Q: What does rev-vdW-DF2 give for an ordered monolayer of the phosphonic acid C12H11O3P (R-PO(OH)2 → RPO3H* + ½ H2, R = biphenyl-4-yl) on adsorbate-free TiN(100) (molecular coverage 3.2 nm⁻², 2 per periodic cell) (remark: not checked against measurements)?
A: The ΔE<sub>rxn</sub> per molecule (vs uncoated surface + gas, negative if favourable) is -3.56 eV, the ΔE<sub>rxn</sub> per unit area (vs uncoated surface + gas, negative if exothermic) is -11.4 eV/nm² and the bare-substrate work function is 3.19 eV.

Q: What does LAK give for D022 Pd<sub>3</sub>Ta (remark: not checked against measurements)?
A: The spin-summed Fermi surface area is 20.6 Å⁻², the average Fermi velocity is 6.46 ×10⁵ m/s and the density of states at the Fermi level is 0.327 states/(eV atom).

Task: estimate the ωB97X-D3(BJ) result for gaseous MgI(NH2)⁺ (doublet, cation of: amidoiodomagnesium).
Answer: zero-point energy 0.664 eV, lowest harmonic frequency 57 1/cm and largest harmonic wavenumber 3517 1/cm

Task: estimate the HSE06 result for silicon on the hafnium site in hafnon (HfO<sub>4</sub>Si) (charge +2, spin 1, about C1 symmetry, nucleus: O with 1 Si at 1.57 Å and 1 Hf at 2.06 Å, 2.85 Å from the atom with the most spin) (remark: a lower, rearranged state exists).
Answer: isotropic part of the ¹⁷O hyperfine tensor -7.06 MHz, oxygen-17 anisotropic hyperfine constant b, defined by A∥ = a + 2b -7.00 MHz, ¹⁷O C<sub>Q</sub> -3.13 MHz, quadrupole asymmetry parameter 0.72, spin-up minus spin-down electron count in the atom's Voronoi cell 0.091 electrons and s-projected spin magnetization within the atom's PAW sphere 0.002 electrons

Q: What does r²SCAN-D4//PBE0-D3(BJ) give for the gas-phase reaction [B(SiMe3)3]2 → 2 B(SiMe3)3 (remark: not checked against measurements; a species has a lower, rearranged form; the dimer is a loose pair)?
A: The ΔH<sub>diss</sub>(298 K) is 53.3 kJ/mol.

Task: estimate the PBEsol ΔSCF on r²SCAN+rVV10 geometries result for a C atom (in C2H6InO3; bonded to 2 H, O and In) of the adsorbed product of the step O-InMe2* + O3 → O-InMe(CH2-OOOH)* (earlier: InMe3 binds at O-H and loses Me as CH4) on (101) surface of α-cristobalite SiO<sub>2</sub> with a single-silanol density of 4.9 nm⁻² (at a coverage of 0.61/nm²) (remark: its lab check passed, but had no case like this; the product may have lower forms).
Answer: E<sub>B</sub>(C 1s) (adsorbate-free surface E<sub>vac</sub> = 0, calibrated to one experimental line) 290.87 eV

Task: estimate the r²SCAN + Boltzmann transport with electron-phonon scattering result for Li<sub>2</sub>MgPb (No. 225) (remark: this method missed its lab check on Hall coefficients for a constant mean free path; the functionals disagree on the Hall coefficient's sign).
Answer: weak-field ordinary Hall coefficient at 295 K 0.956 ×10⁻¹⁰ m³/C and phonon-limited Hall mobility μ<sub>H</sub> at 295 K 5.1 cm² V⁻¹ s⁻¹

Task: estimate the HSE06 (relaxed in HSE06) result for amorphous indium zinc oxide (In:Zn = 1:3 in atomic ratio) with interstitial chlorine (electron chemical potential at the CBM, ½Cl<sub>2</sub> as the reservoir) (remark: a learned potential made the glass; not checked against measurements).
Answer: standard deviation of the defect formation energy across sites (q = -1) 0.20 eV

Task: estimate the CCSD(T)//ωB97X-D3(BJ) result for the electron-attachment-induced cleavage of vapor-phase VOF<sub>2</sub> into neutral VOF and the atomic fluorine anion (remark: not checked against measurements; some of this molecule's thresholds have a large triples correction).
Answer: reaction threshold energy from thermochemistry at 0 K 2.49 eV

Q: What does r²SCAN-D4/SMD//B3LYP-D4 give for the aqueous oxidation of the Si-Si bond of SiH2(OH)-Si(SiH3)3 (a cluster model of silicon) by HO2⁻ (3 further explicit waters, etchant at 1 mol/L, multistep oxidation) (remark: this method missed its lab check; the change with temperature is unreliable)?
A: The log10 of the per-bond transition state theory rate in s⁻¹ at 80 °C in 1 M etchant is 7.0.

Task: estimate the r2SCAN result for an O atom (bonded to 1 In, 1 Ga and 2 Zn; 2.68 Å from the defect) at interstitial H (charge -1; as a hydroxyl; nearest metals In at 2.5 Å, Zn at 2.5 Å, In at 2.8 Å, Ga at 2.9 Å and In at 3.0 Å) in a-InGaZnO<sub>4</sub> (low density, 4.75 g/cc) (remark: such values missed their lab check; a learned potential made the glass; metals trap two of the electrons, and in HSE06 such forms are almost never as stable as charge +1).
Answer: C_Q(¹⁷O) 3.26 MHz and η (EFG) 0.67

Q: What does PBEsol ΔSCF on r²SCAN+rVV10 geometries give for a surface Co atom (bonded to 7 Si, and to C of the adsorbate; 0.3 Å below the adsorbate-free surface's top heavy atom) beside reacted Co(CO)3(NO) (split into C2CoNO3 (on Co and Si) and CO (on Co)) on clean Si-Co-Si trilayer-terminated CoSi<sub>2</sub>(111) (at a coverage of 0.91/nm²) (remark: its lab check passed, but had no case like this; other products may be lower)?
A: The Co 2p3/2 CLS relative to the substrate component is 0.50 eV.

Q: What does PBEsol on r²SCAN geometries give for the N primary knock-on atom (PKA) in N<sub>4</sub>Si<sub>3</sub> (β-Si<sub>3</sub>N<sub>4</sub>, site off the C<sub>3</sub> axes, CN = 3 (Si), 182-atom cell, T = 0 K, E<sub>PKA</sub> = 29.7 eV, initial velocity ∥ [-0.5 1 -0.5 -0.02], 62° from a PKA→neighbor bond, impact parameter b = 0.0 Å to N at 4.8 Å along the path, one MD run) (remark: not checked against measurements)?
A: The total formation energy of the relaxed residual defects is 9.16 eV.

Q: What does DD-PBE0 give for a-InGaZnO (In:Ga:Zn = 1:2:1) with one O atom replaced by F (at an O site with original Ga–O bond lengths of 1.88, 1.93 and 1.98 Å) (remark: a learned potential made the glass; not checked against measurements; one site in one model; includes a lasting rearrangement of the glass)?
A: The (+/−) defect level below the bottom of the conduction band is -0.61 eV.

Task: estimate the r2SCAN result for an O atom (bonded to 4 In; 3.84 Å from the defect) at interstitial H (charge -1; as a hydroxyl; nearest metals In at 2.4 Å, In at 2.5 Å, In at 2.6 Å, Ga at 2.9 Å and In at 2.9 Å) in non-crystalline In-Ga oxide of metal composition In:Ga = 3:1 (remark: not checked against measurements; a learned potential made the glass; it may ionize in a larger cell; metals trap two of the electrons, and in HSE06 such forms are almost never as stable as charge +1; without the cell's charged background, about 0.2 eV higher per unit of positive charge; with the core hole its sign may differ).
Answer: O 1s binding energy shift without final-state effects, relative to the O average in the defect-free film -0.29 eV and ΔE<sub>B</sub>(O 1s, initial state) with respect to the same site in the defect-free cell -0.06 eV

Q: What does HSE06-D3//r²SCAN+rVV10 give for HfCp(NMe2)3 adsorbed on Si(110), with one H on each top Si atom (coverage 0.80 per nm², intact) (remark: not checked against measurements)?
A: The binding energy to the surface (negative if bound) is -0.73 eV.